Calculated properties

Crystal & Symmetry & System & Functional & Remark & Result \\
\hline
tetragonal CaLa$_{2}$Zn & P4mm, No. 99 & neutral Zn vacancy, 32-atom cell, from the pure elements & PBEsol & doubtful & E$_{form}$ 0.87 eV \\
trigonal vanadium diboride & P$\bar{3}$m1, No. 164 & Te substitutional on B, 1 in 36 & r2SCAN+SOC & - & substitution energy E$_{sub}$ 12.06 eV \\
triclinic Hf$_{2}$Zr$_{2}$N$_{3}$ & P$\bar{1}$, No. 2 & C substitutional on N (next to 2 Hf and 4 Zr), 1 in 12 & r2SCAN & - & unit cell dimension a 3.253 Å; b-axis lattice constant 5.548 Å; unit-cell edge length c 5.646 Å; ⟨d$_{NN}$⟩ (dopant site, 6-fold coordination) 2.280 Å; ΔV$_{atom}$/V$_{atom}$ 0.690 % \\
triclinic Re$_{2}$STe$_{3}$ & P$\bar{1}$, No. 2 & - & HSE06+D3 & - & computed band gap 0.89 eV \\